Calculations on the etch step (*N)2(*NH)SiF + HCOOH(g) → (*N)2SiF(OCHO)···*NH2 (HCOOH adding across the Si-N back bond (to *NH)) on β-Si3N4(0001) with a NH2 coverage of 6.0 nm⁻² and a NH coverage of 6.0 nm⁻² (A = 1.50 nm² per surface cell) with transition-state theory on ωB97M-V//r2SCAN+rVV10 with a CCSD(T) cluster correction (remark: r2SCAN+rVV10 missed its lab check on barriers; a lower path may exist) yield a log10 r (r in s⁻¹ per free site) from the gas phase at 1 Torr, 25 °C of -9.7, a log10 r (r in s⁻¹ per free site) from the gas phase at 1 Torr, 250 °C of -5.5, a log10 r (r in s⁻¹ per free site) from the gas phase at 1 Torr, 600 °C of -3.1, a log10 of the rate constant (s⁻¹) from the adsorbed state at 25 °C of -8.2, a log10 of the rate constant (s⁻¹) from the adsorbed state at 250 °C of 0.3 and a log10 of the rate constant (s⁻¹) from the adsorbed state at 600 °C of 4.8.

Calculations on interstitial C at the metastable form of the coincidence interface of Al3Sc(111) with N-terminated wurtzite AlN(000-1) (solute coverage 1 atom per 1.16 nm², 4:13 coincidence cell, 13.9° rotation, AlN strained 3.2% and 3.2%) with DFT-r2SCAN (remark: not checked against measurements; an idealized interface, with no sites tried inside the AlN; the clean interface may be only metastable) yield an E_seg at the most stable site, relative to a bulk Al3Sc interstitial site (negative = bound) of -1.68 eV.

Calculations on the gas-phase ion-pair formation e⁻ + HfCp2Me2 → HfCp2Me⁺ + CH3⁻ + e⁻ with r2SCAN-D4//ωB97X-D3(BJ) (remark: not checked against measurements) yield a thermochemical reaction threshold ΔE(0 K) of 8.50 eV.

With ωB97M-V//ωB97X-D3(BJ), we obtain for the gas-phase electron-impact dissociative ionization e + CoO2 → CoO⁺ + O + 2e (remark: not checked against measurements; a ground state's spin is unsure; spin-contaminated) a thermochemical reaction threshold ΔE(0 K) of 12.01 eV.

With HSE06 on r2SCAN geometries, we obtain for slip by 1/6[11-2] on (111) in BAs [F-43m] (in the glide set, with 10×10²⁰ free electrons per cm³) (remark: not checked against measurements) an unstable stacking energy, atoms relaxed only perpendicular to the fault plane of 2556 mJ/m² and a γ-surface energy at the full slip vector, atoms relaxed only perpendicular to the slip plane of 70.2 mJ/m².

With HSE06 on r2SCAN geometries, we obtain for an O atom (bonded to 3 In and 1 Zn; 3.14 Å from the defect) at interstitial H (charge -1; as a hydroxyl; nearest metals Zn at 2.4 Å, Zn at 2.5 Å, Zn at 2.7 Å, In at 3.2 Å and Ga at 3.3 Å) in low-density amorphous InGaZnO4 (5.53 g/cm³) (remark: such values missed their lab check; a learned potential made the glass; it may ionize in a larger cell; metals trap two of the electrons, and in HSE06 such forms are almost never as stable as charge +1; includes a lasting rearrangement of the glass) an electric quadrupole coupling constant C_Q of the O-17 nucleus of -3.17 MHz.

Calculations on the reaction HN(CH3)2* → N(CH3)2* + H* on Si-terminated NiSi2(111) with harmonic transition-state theory on rev-vdW-DF2 (remark: this method missed its lab check on barriers) yield a log₁₀ of the forward rate constant kf (s⁻¹) at 200 °C of 3.8, a log₁₀ of the forward rate constant kf (s⁻¹) at 300 °C of 5.4, a log₁₀ of the forward rate constant kf (s⁻¹) at 400 °C of 6.5, a log10 of the reverse rate constant in s⁻¹ at 300 °C, per site at unit coverages of 2.5 and a log10 of the reactive uptake coefficient per gas-surface collision at T = 300 °C of -2.2.

Calculations on an O atom (bonded to 1 In, 1 Ga and 2 Zn; 3.53 Å from the defect) at interstitial H (charge +1; as a hydroxyl; nearest metals Zn at 2.5 Å, Zn at 2.6 Å, In at 2.8 Å, Zn at 2.8 Å and Zn at 2.9 Å) in a-InGaZnO (In:Ga:Zn = 1:1:2) with DFT-r2SCAN (remark: such values missed their lab check; a learned potential made the glass; the sign means little, as η is near 1) yield an electric quadrupole coupling constant C_Q of the O-17 nucleus of -2.59 MHz and a quadrupolar asymmetry parameter ηQ of 0.94.

Calculations on the reaction Zr(NMe2)4 → Zr(NMe2)3* + NMe2* (Zr(NMe2)4 = tetrakis(dimethylamido)zirconium) on clean (0001) facet of Co (slab cell with a surface area of 0.84 nm²) with optB88-vdW//r2SCAN+rVV10 (remark: r2SCAN+rVV10 missed its lab check on barriers; crowded by its periodic images) yield an activation energy from the adsorbed state of 0.53 eV and a ΔE‡ relative to the separated reactants of -2.05 eV.

Calculations on the (301)[010] symmetric tilt grain boundary in θ-CuAl2 with DFT-r2SCAN yield a largest interstitial void radius, measured to the nearest nucleus of 2.00 Å.

With r2SCAN ΔSCF on r2SCAN+rVV10 geometries, we obtain for a Cl atom (bonded to Mo; one of 2 alike) of intact adsorbed MoOCl4 on HfO2 (amorphous, 6.7 surface OH per nm²) (surface coverage 0.84 nm⁻²) (remark: not checked against measurements; one small patch, and a learned potential made the glass; at best metastable, as a reacted form is lower; a bond of the surface opens; less sure, as electrons probably drifted into a level that the hole pulls down) a Cl 2p3/2 binding energy minus that of Cl bonded to Mo in gaseous MoOCl4 of -2.51 eV and a final-state contribution to the Cl 2p3/2 core-level shift relative to Cl bonded to Mo in gas-phase MoOCl4 of -1.11 eV.

With DFT-r2SCAN, we obtain for Ti-substituted Pca2₁ ZrO2, 6.25% of cation sites (ε = -1% (biaxial), (001) film, Zr30Ti2O64 SQS supercell, uniform P reversal along the tetragonal-mediated path) (remark: not checked against measurements) an energy barrier for polarization reversal of 42.2 meV per formula unit, an E_reversed − E_initial (dopants fixed in place) of 2.7 meV per formula unit and a spontaneous polarization Ps (half the switched charge along c) of 54.6 μC/cm2.

Calculations on the gas-phase dissociation AsCl2(NEtMe) → AsCl(NEtMe) + Cl with PBE0-D3(BJ)//ωB97X-D3(BJ) (remark: not checked against measurements) yield a bond strength (BDE, 0 K) of 3.33 eV.

Calculations on the acid–base equilibrium [Au(H2O)4]³⁺ ⇌ H⁺ + [Au(OH)(H2O)3]²⁺ in aqueous medium with ωB97M-V/SMD//B3LYP-D4 with 12 explicit outer waters (remark: this method missed its lab check; the method's mean absolute error on like measurements is 1.6 log units) yield an acid dissociation exponent at 25 °C of -2.8 and a ΔG°_rxn(25 °C) of -15.7 kJ/mol.

With DFT-r2SCAN, we obtain for a Zn atom (bonded to 5 O at 1.96 to 2.11 Å) in amorphous In-Ga-Zn oxide (In:Ga:Zn = 2:2:1) (defect-free, quenched sample 3) (remark: such values missed their lab check; a learned potential made the glass) a C_Q(⁶⁷Zn) of 30.1 MHz and a quadrupolar asymmetry parameter ηQ of 0.14.

With DFT-HSE06, we obtain for Ge on Si's site next to N on O's site in α-quartz SiO2 [P3221] (charge +1, spin 1, about C1 symmetry) a total net spin on germanium atoms of 0.00 electrons, a total net spin on nitrogen atoms of 1.80 electrons, a total net spin on oxygen atoms of 0.21 electrons and a total net spin on silicon atoms of -0.01 electrons.